Ag5Au3Sb4 in Pmm2 was studied in DFT (LDA), where its volume equals 19 Å³/atom.

Within PBE0, alpha-Bi2SeO5 (+1.6% (001) biaxial strain) (remark: doubtful: the step to a band edge, which was taken from another method's bands, may not hold here) is found to have a calculated band gap of 4.7 eV.

A freestanding sheet of CuAlAsI was studied in PBE+D3(BJ), where its density of states within about 0.2 eV of the Fermi level equals 0.633 states/eV per atom.

Within DFT-PBEsol, Mg2CdCaTe4 in Cm is found to have a shear modulus (Hill average) of 6.87 GPa, a Young's modulus (Hill average) of 19.27 GPa, a Poisson's ratio (Hill average) of 0.402, a longitudinal speed of sound in a polycrystal of 3.189 km/s and a transverse speed of sound in a polycrystal of 1.292 km/s.

GeSn5N8 in Pm was studied in DFT-PBEsol (remark: doubtful: the gap is so narrow that the bands may be inverted), where its mean electron effective mass equals 0.11 m_e.

In2ScAlN4 in Pm (+1% biaxial strain in the (100) plane) was studied in DFT-PBEsol (remark: doubtful), where its hole mass (harmonic mean over directions) equals 0.384 m_e.

Within DFT-r2SCAN, Sn2CTe6 in C222 (at 2 GPa) is found to have a volume of 40 Å³/atom.

Within MACE-MPA-0 (machine-learned potential), Sr2TiZrO6 in P4/mmm is found to have a volume of 13 Å³/atom.

Within PET-MAD-S 1.6 (machine-learned potential), InGa2AlAs4 in R3m (-3% [0001] uniaxial strain, lateral dimensions fixed) is found to have an energy relative to the unstrained cell of 9.141 meV/atom and a uniaxial stress, positive in tension of -4.110 GPa.

LiLaRu2O6 in Imm2 was studied in MACE-MPA-0 (machine-learned potential), where its shear modulus (Hill average) equals 43.80 GPa, its Young's modulus (Hill average) equals 119.9 GPa, its Poisson's ratio (Hill average) equals 0.368, its longitudinal speed of sound in a polycrystal equals 5.762 km/s, its transverse speed of sound in a polycrystal equals 2.632 km/s and its elastic Debye temperature equals 389.5 K.

Within BLYP, PtCuAl5 in Cm is found to have a density of states within about 0.2 eV of the Fermi level of 0.327 states/eV per atom.

Within DFT-HSE06, perovskite-type RbNbO3 in Amm2 (-1.5% (001) biaxial strain) is found to have a calculated smallest direct gap of 4.363 eV.

HfNb2CN2 in P-3m1 was studied in DFT-PBEsol, where its volume equals 11 Å³/atom.

ZnSnGe2O4 in I4mm was studied in DFT-PBE, where its calculated smallest direct gap equals 1.400 eV.

WAs in I41md was studied in DFT-PBE, where its elastic constant C13 equals 156.7 GPa, its elastic constant C33 equals 245.6 GPa and its elastic constant C44 equals 75.16 GPa.

Within DFT-PBEsol, a freestanding sheet of Ti4Se4TeS3 is found to have a formation energy of -1.1 eV/atom.

WVSi2 in Pmm2 (+2.4% biaxial strain in the (010) plane) was studied in r²SCAN+rVV10, where its volume equals 14 Å³/atom.

Within DFT-PBE, Sc3InAlN5 in Imm2 (+1.5% (001) biaxial strain) is found to have a volume of 12 Å³/atom.

Within DFT-PBEsol, Al2GeSiO7 in Cm is found to have a volume of 11 Å³/atom.

Within DFT-r2SCAN, Ca2AsH in P-6m2 (at 6 GPa) is found to have a mean electron effective mass of 1.31 m_e.

Si2N2O in Cmc21 (at 5 gigapascals) was studied in revPBE+D3, where its calculated band gap equals 5.7 eV.

Si2C3 in Imma (at 6 gigapascals) was studied in optB86b-vdW (remark: doubtful: the k-mesh, or the interpolation on it, may be too coarse), where its density of states within about 0.2 eV of the Fermi level equals 0.228 states/eV per atom.

Within EAM (force field), NiAl7 in Cmmm (-3% uniaxial strain along [100], other dimensions held) is found to have an energy relative to the unstrained cell of 5.918 meV/atom and a uniaxial stress, positive in tension of -3.852 GPa.

Ca2TiVO6 in P4/mmm (at 1.5 gigapascals) was studied in DFT-r2SCAN, where its spin polarisation near the Fermi level equals 99.52 %.